{"formula": "Sr3Mo2O5N2", "sg": "No. 139", "xc": "DFT-r2SCAN", "net magnetization [Bohr magnetons per atom]": 0.00}
{"formula": "Ba8Mn13Pd3O40", "sg": "No. 10", "case": "gap: HSE06, wavelength: 589, thickness: 500", "xc": "r2SCAN+U with independent particles and HSE06's gap", "polarization-dependent absorption edge shift [eV]": 0.10, "absorption coefficient at 589 nm [per μm]": 0.00, "maximum theoretical power conversion efficiency (PCE) of a solar absorber layer 500 nm thick [%]": 3.2, "high-frequency dielectric constant ε∞ in the independent-particle approximation": 5.24}
{"formula": "FeSn3", "sg": "Cmce", "xc": "DFT-PBE", "highest magnetic moment on any atom [μB]": 1.80, "volume magnetization μ0M [T]": 0.00, "Fermi-level spin polarization magnitude [%]": 0.0, "E(lowest non-FM order) − E(FM) [meV per magnetic atom]": -23}
{"formula": "B2PN", "sg": "I-42d", "xc": "r2SCANh", "ΔHf [eV/atom]": -0.47}